Computed values

[PBEsol] hydroxylated α-cristobalite SiO2(101) (single silanols, 4.9 OH/nm²), band of the Mo-O stretch of O bonded to Mo (the higher in wavenumber of 2 such; one mode per cell) at the reacting site after the step O-SiMe3* + MoO2Cl2 → O-MoO2Cl* + SiMe3Cl (earlier: SiMe3(NMe2) binds at O-H and loses NMe2 as HNMe2), 1.6 nm² per periodic cell (remark: the product may have lower forms): average length of the stretching bonds = 1.678 Å